Within r²SCAN, a neutral H interstitial in NiCu3 in I4/mmm (32-atom cell, Cu-rich) is found to have a formation energy of 0.11 eV.
Within PET-OMat-S (machine-learned potential), the neutral N vacancy (site 1 of 6) in Al7GaN8 in Amm2 (relative to the pure elements, supercell of 48 atoms) is found to have a formation energy of 3.44 eV.
A neutral Ir vacancy in IrO2 in P42/mnm (24-atom cell, Ir-rich) was studied in r²SCAN, where its formation energy equals 3.93 eV.
The neutral Se vacancy (site 5 of 10) in Pt3SnZrSe10 in P3m1 (relative to the pure elements, supercell of 45 atoms) was studied in r2SCAN+D3(BJ), where its formation energy equals 1.57 eV.
Within optB88-vdW, the neutral Bi vacancy in Bi2PbS4 in R-3m (relative to the pure elements, supercell of 28 atoms) (remark: doubtful: it includes the strain energy of another functional's geometry) is found to have a formation energy of 3.95 eV.
The neutral S vacancy in gadolinium fluorosulfide (GdSF) in P4/nmm (relative to the pure elements, supercell of 24 atoms) was studied in PBEsol, where its formation energy equals 3.80 eV.
The neutral Ti vacancy (next to 2 Ge, 8 Si and 4 Ti) in VTi3GeSi7 in P2 (relative to the pure elements, supercell of 36 atoms) was studied in r²SCAN, where its formation energy equals 3.94 eV.
Neutral Mg on the Ge site (4-fold site) in InMg4Sr2Ge3 in P-4m2 (relative to the pure elements, supercell of 30 atoms) was studied in PBEsol, where its formation energy equals 0.58 eV.
A neutral In vacancy (site 3 of 8) in In8Te3Se4S in P3m1 (48-atom cell, from the pure elements) was studied in HSE06+D3(BJ) (remark: doubtful: it includes the strain energy of another functional's geometry), where its formation energy equals 3.47 eV.
A neutral Cu vacancy (next to 4 Al, 3 Cu and 4 Ir) in Ir2Cu3Al3 in P3m1 (32-atom cell, from the pure elements) was studied in vdW-DF-C09 (remark: doubtful: it includes the strain energy of another functional's geometry), where its formation energy equals 0.21 eV.
Within PBEsol, the neutral Hf vacancy in Hf2Be17 in R-3m (supercell size: 38 atoms, chemical potential limit: Be-rich) is found to have a formation energy of 2.58 eV.
The neutral Ni vacancy (12-fold site) in InNi5P in P4/mmm (relative to the pure elements, supercell of 28 atoms) was studied in HSE06 (remark: doubtful: it includes the strain energy of another functional's geometry), where its formation energy equals 0.77 eV.
Within PBEsol, the neutral Sc vacancy (site 5 of 5) in HfSc14Mg in P4/mmm (relative to the pure elements, supercell of 32 atoms) is found to have a formation energy of 1.80 eV.
Neutral interstitial O in AcLiSbH in P3m1 (relative to the pure elements, supercell of 32 atoms) was studied in PBEsol, where its formation energy equals -3.12 eV.
Within SevenNet-l3i5+D3(BJ) (machine-learned potential), a neutral Li interstitial in CaSb2O4 in C2/m (28-atom cell, from the pure elements) is found to have a formation energy of -1.13 eV.
A neutral Sb vacancy (3-fold site) in InSb2Se3 in P-3m1 (48-atom cell, from the pure elements) was studied in HSE06+D3(BJ) (remark: doubtful: it includes the strain energy of another functional's geometry), where its formation energy equals 2.20 eV.